When CsTlInNbTe4 (I222) is calculated with DFT-r2SCAN (remark: doubtful), the harmonic mean of the directional hole effective masses is 0.565 mₑ.
We ran DFT (LDA) on CsRbLi4BiSb (Pmm2) (remark: doubtful) and found that its harmonic mean of the directional hole effective masses is 0.260 mₑ.
We ran DFT-PBEsol on Li2BaSrSb2 (P-3m1) and found that its harmonic mean of the directional hole effective masses is 0.169 mₑ, its GH is 26.41 GPa, its E_Hill is 62.98 GPa, its elastic modulus C11 is 78.23 GPa and its elastic modulus C12 is 13.63 GPa.
We ran DFT-r2SCAN on ordered In0.5Al0.5MoO4 (P-3m1) (remark: doubtful) and found that its harmonic mean of the directional hole effective masses is 3.039 mₑ.
When BaCdSe4Ti (P4/nbm) is calculated with DFT-r2SCAN, the harmonic mean of the directional hole effective masses is 0.755 mₑ.
When AlInTe3 (C2/m) is calculated with r2SCAN+D3(BJ), the harmonic mean of the directional hole effective masses is 0.545 mₑ.
When PbSe5Sr4 (I4/m) is calculated with DFT-PBEsol, the harmonic mean of the directional hole effective masses is 0.360 mₑ, the GH is 28.01 GPa, the E_Hill is 70.10 GPa, the elastic modulus C11 is 100.7 GPa and the elastic modulus C12 is 25.05 GPa.
We ran DFT-PBEsol on ordered Mg0.2Zn0.8Te (I-4m2) and found that its harmonic mean of the directional hole effective masses is 0.226 mₑ, its GH is 20.27 GPa, its E_Hill is 53.15 GPa, its elastic modulus C11 is 80.48 GPa and its elastic modulus C12 is 22.30 GPa.
We ran DFT-PBEsol on BiLaO6Ra2 (R-3) (remark: doubtful) and found that its harmonic mean of the directional hole effective masses is 1.726 mₑ.
When InO3Sn (P-31m) is calculated with rVV10, the harmonic mean of the directional hole effective masses is 0.801 mₑ, the GH is 24.72 GPa, the E_Hill is 67.08 GPa, the elastic modulus C11 is 148.7 GPa and the elastic modulus C12 is 60.78 GPa.
When CsNaPRb (P63mc) is calculated with DFT-PBEsol (remark: doubtful), the harmonic mean of the directional hole effective masses is 2.948 mₑ.
When CsAg2RhF6 (R-3) is calculated with TASK (remark: doubtful), the harmonic mean of the directional hole effective masses is 8.660 mₑ.